First-principles data

the reaction Al(CH3)F* → AlF* + CH3* on Al/Ir-terminated IrAl(110) / optB88-vdW//rev-vdW-DF2 (remark: the same calculation in rev-vdW-DF2 missed its lab check) / barrier height from the adsorbed reactant to the transition state: 0.90 eV
CH$_{3}$CNCH$_{3}$(ads) → CH$_{3}$NCCH$_{2}$(ads) + H(ads) on NiAl(110) with mixed Al/Ni termination / RPBE//rev-vdW-DF2 / barrier height from the adsorbed reactant to the transition state: 1.26 eV
surface reaction CH$_{3}$N_ads → CH$_{3}$_ads + N_ads on single-crystal Ir(111) / optB88-vdW//rev-vdW-DF2 (remark: the same calculation in rev-vdW-DF2 missed its lab check) / barrier height from the adsorbed reactant to the transition state: 1.79 eV
reaction Ru(tmm)(CO)3* → Ru(CO)3* + tmm* on Ru(0001) precovered with 10.1 H per nm², 1.59 nm² cell, tmm: trimethylenemethane / rev-vdW-DF2 (remark: this method missed its lab check on clean surfaces' barriers; an adsorbed state may be short-lived; the search may have missed a lower arrangement of the layer; DFT didn't follow the whole path) / barrier height from the adsorbed reactant to the transition state: 0.43 eV
reaction AlH(N(CH3)2)* → Al(N(CH3)2)* + H* on Al-terminated Al3Ta(110) / rev-vdW-DF2 (remark: this method missed its lab check; the top lies below the separated reactants or products) / barrier height from the adsorbed reactant to the transition state: 0.74 eV
SiH$_{3}$Cl(ads) → SiH$_{3}$(ads) + Cl(ads) on Si-terminated PtSi(011) (axes b < a < c) / r2SCAN+rVV10//rev-vdW-DF2 (remark: the same calculation in rev-vdW-DF2 missed its lab check) / barrier height from the adsorbed reactant to the transition state: 0.42 eV / apparent activation barrier, referenced to the gas-phase reactant: 0.07 eV
CHOH(a) → CH(a) + OH(a) at the Si-terminated Mo$_{5}$Si$_{3}$(110) surface / optB88-vdW//rev-vdW-DF2 (remark: the same calculation in rev-vdW-DF2 missed its lab check) / barrier height from the adsorbed reactant to the transition state: 0.02 eV
scission of surface-bound CCHCHCHCCHCHC into surface-bound CCHCHCHC and CHCHC on Rh(111) predosed with I to 3.0 atoms/nm², 1.01 nm² of surface per periodic cell / rev-vdW-DF2 (remark: this method missed its lab check on clean surfaces' barriers) / barrier height from the adsorbed reactant to the transition state: 1.16 eV / transition-state energy relative to the separately adsorbed products: 1.45 eV / difference in gas-referenced transition-state energy between the covered and clean surfaces (covered − clean): 0.65 eV
reaction Al(C2H5)2(EtCp)* → Al(C2H5)(EtCp)* + C2H5* on Al/Co-terminated CoAl(110) / rev-vdW-DF2 (remark: this method missed its lab check) / barrier height from the adsorbed reactant to the transition state: 0.02 eV / apparent activation barrier, referenced to the gas-phase reactant: -3.05 eV
the reaction CH3C(CH)N* → CH3CCH* + N* on Co/Si-terminated CoSi(100) / RPBE//rev-vdW-DF2 / barrier height from the adsorbed reactant to the transition state: 1.56 eV
elementary step Si$_{3}$H$_{8}$* → SiH$_{3}$SiHSiH$_{3}$* + H* on the Si-terminated (210) surface of TiSi (cell with b < c < a) / r2SCAN+rVV10//rev-vdW-DF2 (remark: the same calculation in rev-vdW-DF2 missed its lab check; an adsorbate has partly split; it probably has a faster way to split) / barrier height from the adsorbed reactant to the transition state: 0.60 eV
AlF$_{3}$(ads) → AlF$_{2}$(ads) + F(ads) on RhAl(110) with mixed Al/Rh termination / RPBE//rev-vdW-DF2 / barrier height from the adsorbed reactant to the transition state: 0.62 eV / apparent activation barrier, referenced to the gas-phase reactant: -0.73 eV